1. In-Zn-O in the amorphous phase (In:Zn at. ratio 2:1), O atom (bonded to 2 In and 2 Zn; 3.20 Å from the defect) at two interstitial H from a split H2 (charge 0; as one H on metal and a hydroxyl; the metals nearest to either H are Zn at 1.8 Å, In at 2.0 Å, Zn at 2.5 Å, In at 2.6 Å and In at 2.6 Å): r²SCAN (remark: not checked against measurements; a learned potential made the glass; with the core hole its sign may differ) initial-state O 1s binding-energy shift (relative to its element's mean in the defect-free film) 0.29 eV, initial-state O 1s binding-energy shift (relative to the same atom without the defect) 0.00 eV
2. V_S–2H complex near the a-SiO₂/monolayer MoS₂ interface, defect depth 1.5 Å from interface 1, host monolayer MoS₂: r2SCAN+rVV10 (remark: one site in one model; not checked against measurements) passivation reaction energy (negative if exothermic) exchanging atoms with H2 molecules (Fermi level at mid-gap of monolayer MoS2) -0.27 eV
3. cobalt interstitial in amorphous WO₃, charge state q = +3, arithmetic mean over cells: r²SCAN (remark: a learned potential made the glass) Bader charge of Co (at the start of migration) 1.71 e, net spin moment (at the start of migration) 4 μB, distance from Co to its nearest atom (at the start of migration) 1.73 Å, strain energy of the glass (at the start of migration) 3.50 eV
4. (110)-cut slab of alpha-PbO₂-type SnO₂ (Pbcn) with 2 cationic layers and vacuum on both sides, clean slab, indexed to a 4.7 × 5.7 × 5.2 Å bulk cell: r2SCAN on r2SCAN+rVV10 geometries (remark: not checked against measurements) surface energy (mean of both faces) 1.43 J/m2, energy relative to the bulk rutile (P42/mnm) phase 915.9 meV per cation, energy of the crystal that it was cut from relative to the bulk rutile (P42/mnm) phase 50.4 meV per cation, magnitude of the difference between its faces' vacuum levels 0.00 eV
5. cation-codoped polar orthorhombic HfO₂ containing Sc (6.25% of cation sites) and V (6.25% of cation sites), unstressed, one Hf₂₈Sc₂V₂O₆₄ special quasi-random structure, single-domain, long axis labelled 1, positive 3 along the polarization relative to the fluorite parent phase: r²SCAN (remark: not checked against measurements; uncertain, as one strain is very soft) piezoelectric constant d33 -2.7 pm/V, piezoelectric constant d31 -11.0 pm/V, piezoelectric constant d32 -2.0 pm/V, piezoelectric constant d15 -11.5 pm/V, piezoelectric constant d24 5.1 pm/V
6. Ga₂O₃ in the amorphous state, Ga atom (neighbours O at 1.82, 1.85, 1.88 and 1.97 Å; nearest metal Ga at 2.82 Å; 2.32 Å from the defect) at an O vacancy (charge +2; the missing O was bonded to 4 Ga; nearest metals Ga at 2.1 Å, Ga at 2.1 Å, Ga at 2.3 Å, Ga at 2.4 Å and Ga at 3.1 Å): r²SCAN (remark: such values missed their lab check; a learned potential made the glass) quadrupole coupling C_Q of ⁷¹Ga 40.2 MHz, field-gradient asymmetry η 0.55
7. otherwise hydrogen-covered silicon (110) face, band of the umbrella of GeH3 bonded to Ge (one mode per cell) at the reacting site after the step GeH4(g) → GeH3* + H* (at two bonded surface atoms (bare Ge and bare Ge)), simulation cell of 1.3 nm²: GGA-PBEsol (remark: the product may have lower forms) harmonic wavenumber 732 cm-1
8. near-interface hydrogen interstitial in a-Al₂O₃/bixbyite-In₂O₃(001), 7.3 Å into bixbyite In₂O₃ from interface 1, bonded to 1 O in charge state +1 and to 2 In in charge state -1: HISS (remark: one site in one model; one charge is only metastable; its depth differs with its charge; the same calculation in HSE06 missed its lab check) transition level above valence band of bixbyite In2O3 (+1/0) 5.98 eV, transition level above valence band of bixbyite In2O3 (+1/-1) 4.40 eV
9. non-crystalline In–Ga–Zn oxide with [In]:[Ga]:[Zn] = 5:1:3, Ga atom (bonded to 5 O; 2.37 Å from the defect) at interstitial H (charge -1; as H on metal; nearest metals Zn at 1.7 Å, Zn at 1.9 Å, In at 2.3 Å, Ga at 2.4 Å and Zn at 3.1 Å): r²SCAN (remark: not checked against measurements; a learned potential made the glass; usually not the lowest form at this charge; without the cell's charged background, about 0.2 eV higher per unit of positive charge; with the core hole its sign may differ) initial-state Ga 1s binding-energy shift (relative to its element's mean in the defect-free film) -0.27 eV, initial-state Ga 1s binding-energy shift (relative to the same atom without the defect) 0.00 eV
10. monoclinic zirconium oxide, F substitutional on O adjacent to a Ti substitutional on Zr (FO–TiZr), charge 0, spin 1/2, on the O site with 3 Zr at a mean 2.09 Å, about C1 symmetry, nucleus: Zr with 7 O at 2.07 to 2.26 Å, 3.41 Å from the atom with the most spin: DD-PBE0 on HSE06 geometries (remark: hardly checked against measurements for such a metal; the isotropic part is numerically unsure by about 3 MHz; the isotropic part lacks core polarization) isotropic ⁹¹Zr hyperfine coupling a -3.83 MHz
11. molybdenum (Mo) [No. 229], Sb randomly substituted for Mo, defect-to-lattice-site ratio 3.0:100: r2SCAN on PBEsol geometries density of states at the Fermi level 0.52 states/(eV atom)
12. interstitial H near the interface of amorphous Al2O3 on ZnO(11-20), distance 2.3 Å into ZnO from interface 1, bonding: 1 O at q = +1, 2 Zn at q = -1: TASK (remark: one site in one model; a metastable level in HSE06; the same calculation in HSE06 missed its lab check) transition level above valence band of ZnO (0/-1) 0.54 eV
13. Au [Fm-3m], Ga migration by the vacancy mechanism, path: the lowest for long-range travel, on Au's site, paired with a vacancy of Au: GGA-PBEsol (remark: a rival form or path lies close; this method missed its lab check) migration volume (positive if pressure raises the barrier) 2.1 Å³, slope of the migration barrier with tensile biaxial strain in the (111) plane (minimum over orientations) -38 meV/%, slope of the migration barrier with tensile biaxial strain in the (111) plane (maximum over orientations) 25 meV/%, slope of the migration barrier with tensile strain under uniaxial stress along [100] (minimum over orientations) -41 meV/%, slope of the migration barrier with tensile strain under uniaxial stress along [100] (maximum over orientations) 18 meV/%
14. GaAl3P4 [P-43m], Nb on Al's site, an ordered alloy: r2SCAN with HSE06 band edges highest stable charge 2 e, lowest stable charge 0.00 e
15. ferroelectric o-phase (Pca21) Hf₀.₅Zr₀.₅O₂ (001) layer between two grounded Ti-terminated TiN (111) contacts, 8 cation planes thick, ordered alloy, rock-salt TiN strained to fit the film, abrupt single-domain model, polarization counted from cubic fluorite, with 1 O removed for each outermost cation at its top interface, polarized toward the top interface: TASK on r2SCAN+rVV10 geometries (remark: the same calculation in HSE06 missed its lab check; a band edge is near the Fermi level in r2SCAN+rVV10, so carriers may spill into the film; electrons in the film probably pin an interface's barrier) electron barrier (interface that the polarization points toward) -0.05 eV
16. β-Si₃N₄(0001) terminated with 6.0 NH₂ and 6.0 NH groups per nm², reaction N-H* + N-Ta(NMe2)4* → (N)2Ta(NMe2)3* + HNMe2 (later ligand exchange; following N-H* + Ta(NMe2)5 → N-Ta(NMe2)4* + HNMe2; the grafted Ta is bonded to one NH of the surface), simulation cell of area 1.50 nm²: HSE06-D3(BJ)//r2SCAN+rVV10 with a ωB97M-V cluster correction (remark: not checked against measurements; may be largely strain) reaction energy (to the separated products) 0.88 eV, reaction energy (to the adsorbed products, before desorption) 0.64 eV, desorption energy of the gaseous product 0.24 eV
17. interstitial H near the Si(001)/HfO₂ interface, 0.2 Å into the Si from interface 1, the upper (001) face of Si against HfO2, bonded to 1 O at charge +1, bonded to 2 Hf at charge -1, Fermi level at the VBM of Si, against H2 molecules: HISS (remark: one site in one model; its rebonding leaves an atom further out short of a bond; not checked against measurements) formation energy (charge 0) 1.52 eV
18. aqueous-phase reaction of HF with SiF₃-SiH(SiH₃)₂ (Si cluster model) that breaks the Si-Si bond, associative pathway, 3 additional explicit waters, etchant concentration 1 mol/L: PBE0-D3(BJ)/SMD//B3LYP-D4 (remark: this method missed its lab check; B3LYP-D4 and ωB97M-V disagree, so the saddle may be misplaced; a lower path may exist) Gibbs energy barrier at 25 °C (largest rise from the reactants or any minimum reached first) 87.5 kJ/mol, log10 of the Eyring rate per bond in s⁻¹ (25 °C, 1 mol/L of etchant) -2.5
19. α-In₂Se₃-type monolayer of GaInSSe₂ with Se-Ga-S-In-Se stacking from the bottom, polar form with its fourfold metal at the bottom, uniform polarization reversal at fixed lattice, starting from fourfold metal below and sixfold above, s = path length over all atoms: r2SCAN+rVV10 (remark: not checked against measurements) height of the middle anion above the metals' mean at s = 4.24 Å -0.45 Å
20. gallium(III) nitride (GaN), Li substitutional on Ga adjacent to a Mn substitutional on Ga (LiGa–MnGa), charge -2, spin 2, about Cs symmetry, nucleus: Ga with 4 N at 1.89 to 1.96 Å, 3.15 Å from the atom with the most spin, mean of 2 alike: HSE (remark: the isotropic part lacks core polarization) isotropic ⁶⁹Ga hyperfine coupling a 33.4 MHz, axial ⁶⁹Ga hyperfine coupling b (A∥ = a + 2b) 1.72 MHz
21. non-crystalline In–Ga–Zn oxide with [In]:[Ga]:[Zn] = 2:3:1, O atom (bonded to 3 Ga at 1.91 to 1.96 Å), pristine, quenched model 4: r2SCAN with semicore states (remark: such values missed their lab check; a learned potential made the glass; the sign means little, as η is near 1) quadrupole coupling C_Q of ¹⁷O 4.18 MHz
22. cristobalite-like germanium diselenide [No. 122], Au substitutional on Ge (AuGe), μ_i = μ_i(pure element) for every species: rev-vdW-DF2 with HSE06 band edges (remark: not checked against measurements) formation energy with Fermi level in mid gap 1.87 eV, most stable charge with Fermi level in mid gap -1 e
23. TiCl₄ on Al-terminated Al₃Ti(110) with a preadsorbed CH₃ density of 7.1 × 10¹⁴ cm⁻², A = 1.4 nm²: RPBE//rev-vdW-DF2 (remark: the same calculation in rev-vdW-DF2 missed its lab check on clean surfaces; the layer has a lower arrangement that the search missed; the layer is metastable) adsorption energy (negative if bound) 0.15 eV
24. amorphous HfAl2O5, reaction Hf-O + H2 → Hf-H + H-O of one molecule with one Hf-O bond, at one 2 Å bond picked as typical, with the attacked Hf bonded to 7 O, and the leaving O to 1 Al and 2 Hf at angles of 103° and 121° to the bond: r2SCAN+rVV10 (remark: a learned potential made the glass; the attacked bond doesn't fully break) zero-point correction to the transition-state energy (relative to the free gas and the empty glass) 0.15 eV, zero-point correction to the reaction energy (from the free gas and the empty glass) 0.25 eV
25. AlH₂ adsorbed on the Al/Cu-terminated (001) surface of η2-CuAl, indexed with b < c < a: rev-vdW-DF2 shortest bond from adsorbate Al to surface Al 2.57 Å, shortest bond from adsorbate Al to surface Cu 2.70 Å, shortest bond from adsorbate H to surface Al 1.76 Å, longest Al-H bond length within the adsorbate 1.74 Å
26. hexagonal La2O3 [P-3m1], N on O's site next to a vacancy of La, charge +2, at a 4-fold site of O, C1 symmetry, local vibrational mode: the 2nd highest of 3, mainly a stretch of O-N: PBEsol at r2SCAN's lattice (remark: its lab check passed, but had no case like this) harmonic wavenumber 1190 cm-1
27. the gas-phase ligand exchange IrF6 + Al(N(CH3)2)3 → Ir(N(CH3)2)F5 + Al(N(CH3)2)2F: ωB97X-D3(BJ) Al-F distance (new bond in the second product) 1.66 Å, Al-F Mayer bond order (new bond in the second product) 1.05, Hirshfeld charge on the Al in the second product 0.64 e
28. diffusion of the Ta vacancy in bulk WC-type TaN: RPBE (remark: not checked against measurements) migration barrier 1.71 eV
29. aqueous-phase [Fe(C₂H₄NO₂)(OH)(H₂O)₃], octahedral, quintet, ligand bound by 1 amine N and 1 carboxyl O; ligand, in any protonation state: glycinate: B3LYP-D4/C-PCM with no outer waters O-H bond length of the most positive H 0.970 Å, zero-point energy 401.7 kJ/mol, coordination number of Fe 6
30. bare CoSi2(111), ending in a Si-Co-Si trilayer, surface Si atom (bonded to 3 Co and 2 Si, and to O of the adsorbate; 0.1 Å below the adsorbate-free surface's top heavy atom; one of 2 alike) beside intact adsorbed RuO4, coverage 0.91 per nm²: r2SCAN+rVV10 (remark: partly dissociated, with a bond stretched by over 18%; may be in another magnetic state; at best metastable, as a reacted form is lower; a bond of the surface opens) shortest bond length Si-Co 2.39 Å, longest bond length Si-Co 2.44 Å, shortest bond length Si-Si 2.47 Å, longest bond length Si-Si 2.48 Å, bond length Si-O (to the adsorbate) 1.63 Å
31. α-cristobalite SiO₂ (101) with silanol number α_OH = 4.9 nm⁻² (single silanols), surface O atom (bonded to Si, and to Si of the adsorbate; level with the adsorbate-free surface's top heavy atom) beside the adsorbed product of the step O-SiH2I* + O3 → O-SiHI(OOOH)* (earlier: SiH2I2 binds at O-H and loses I as HI), coverage 0.61 × 10¹⁴ cm⁻²: PBEsol ΔSCF on r2SCAN+rVV10 geometries (remark: its lab check passed, but had no case like this; the product may have lower forms) core-level O 1s binding energy (from the vacuum level of the adsorbate-free surface, calibrated to one measured line) 538.25 eV, core-level O 1s binding-energy shift (relative to the substrate's own line) 0.31 eV
32. monoclinic hafnium dioxide, Y substitutional on Hf adjacent to a Cu interstitial defect (Y_Hf–Cuᵢ), charge +1, spin 1/2, about C1 symmetry, nucleus: O with 1 Cu at 1.90 Å, 2 Hf at 2.13 to 2.14 Å and 1 Y at 2.30 Å, 1.9 Å from the atom with the most spin: r2SCAN on HSE06 geometries net spin on the atom (in its Voronoi cell) 0.105 electrons